{"compound": "TaGeC2", "space_group": "P63mc", "system": "(10-10) surface plane, 14.1 Å film", "method": "r²SCAN+rVV10", "workfunction [eV]": 4.78}
{"compound": "BSb", "space_group": "F-43m", "system": "(110) surface, 5.5 Å film", "method": "RPBE", "workfunction [eV]": 4.94}
{"compound": "NiSi2", "space_group": "P-3m1", "system": "(0001) surface plane, 5.3 Å film", "method": "PBEsol", "workfunction [eV]": 5.20, "experiment": "NiSi2 (Fm-3m): work function 5.03 eV"}
{"compound": "hexagonal close-packed Sr", "system": "(10-10) surface plane, 3.6 Å film", "method": "r2SCAN", "workfunction [eV]": 2.58, "experiment": "Sr (phase not stated): work function 2.59 eV (relatively uncertain value, thermionic emission)"}
{"compound": "Sm-type Li", "system": "(11-20) surface plane, 7.7 Å film", "method": "r2SCAN", "workfunction [eV]": 2.85, "experiment": "Li (Im-3m): work function 2.93 eV (polycrystal, field emission)"}
{"compound": "galena (PbS)", "space_group": "Fm-3m", "system": "(110) surface, 6.4 Å film", "method": "HSE06", "workfunction [eV]": 4.41, "experiment": "PbS (Fm-3m): work function 4.8 eV"}
{"compound": "BiSbSeTe2", "system": "neutral Se_Sb in a sheet, 20-atom cell", "method": "HSE06", "remark": "doubtful: a missing or small moment may come from starting with too little spin, or none", "workfunction [eV]": 5.23}
{"compound": "LaNi2Ge2", "space_group": "I4/mmm", "system": "(100) surface plane, 8.3 Å film", "method": "PBE", "workfunction [eV]": 3.86}
{"compound": "TaAs2", "space_group": "C2/m", "system": "(001) surface plane, 6.7 Å film", "method": "PBEsol", "workfunction [eV]": 4.98}
{"compound": "B2 FeAl", "system": "(110) surface plane, 6.0 Å film", "method": "PBE", "workfunction [eV]": 4.54}
{"compound": "MnCoS2", "space_group": "P-3m1", "system": "(10-10) surface, 11.3 Å film", "method": "PBEsol", "workfunction [eV]": 5.13}
{"compound": "WN", "space_group": "P63mc", "system": "(10-10) surface plane, 5.0 Å film", "method": "r²SCAN+rVV10", "workfunction [eV]": 4.99, "experiment": "WN (phase not stated): work function 5 eV"}